First-principles data

WC run on cubic IrPdCuGa in F-43m, cubic, -2% biaxial strain in the (001) plane finished: density of states within about 0.2 eV of the Fermi energy = 0.352 states/eV per atom, mean magnitude of the group velocity on the Fermi surface = 5.773 10⁵ m/s
PBEsol run on monoclinic Co2PdNi2 in C2/m, monoclinic finished: density of states within about 0.2 eV of the Fermi energy = 1.143 states/eV per atom, spin polarization near EF = -72.69 %, G_VRH = 99.18 GPa, Hill Young's modulus EH = 259.2 GPa, maximum site-projected spin moment = 1.790 μB, Poisson's ratio νH in the Hill approximation = 0.307
r²SCAN run on Zr3AgZn2 in P4/mmm, +1.6% biaxial strain in the (001) plane finished: density of states within about 0.2 eV of the Fermi energy = 0.680 states/eV per atom, E(ε) − E(0) = 2.338 meV atom⁻¹, mean in-plane stress (negative in compression) = 1.210 GPa
r2SCAN+SOC run on tetragonal MgTiIrPt in I-4m2, tetragonal finished: density of states within about 0.2 eV of the Fermi energy = 0.289 states/eV per atom, mean magnitude of the group velocity on the Fermi surface = 6.272 10⁵ m/s